Within DFT-PBEsol, ordered Mg0.5Zn0.5GeO3 (space group #146) is found to have an electron effective mass m* of 0.28 m_0.
Within r2SCAN+SOC, a film, in (110) orientation, of PdAu (about 10 Å thick ({100} on the underlying cubic axes)) (remark: doubtful) is found to have a near-Fermi-level density of states (DOS, window half-width ≈ 0.2 eV) of 0.773 states/eV per atom.
A (11-20) slab of wurtzite AlN (9.4 Å film) was studied in DFT-PBEsol (remark: doubtful: it includes the strain energy of another functional's geometry), where its surface energy γ equals 2.39 J/m2.
Within PBE+D3(BJ), Cl substituting for S (next to 2 Ta and 1 W) in TaW2MoS8 (space group Pmm2) (1 in 16) is found to have a near-Fermi-level density of states (DOS, window half-width ≈ 0.4 eV) of 0.133 states/eV per atom.